crystal, symmetry, theory, real relative permittivity (n² − k²) at 633 nm, ε″(633 nm)
La₆Ru₂Sn, C2/m, DFT-r2SCAN, -0.13, 23
Nd₂MgGe₂, P4/mbm, DFT-r2SCAN, 12, 18